formula  space group  theory  DOS near E_F (about ±0.2 eV) [states/eV per atom]  mean magnitude of the group velocity on the Fermi surface [10⁵ m/s]  ΔE (vs. P63/mmc phase) [meV atom⁻¹]
MoN  F-43m  r²SCAN  1.049  3.817  370.3